compound, system, method, remark, average high-frequency dielectric constant ε∞
tetragonal P42/nmc Hf0.5Zr0.5O2 with Sc substituting 6.25% of the cation sites and H substituting 3.12% of the anion sites, "stress-free, Hf15Zr15Sc2O62H2 SQS supercell, one configuration", HSE06, not checked against measurements, 4.60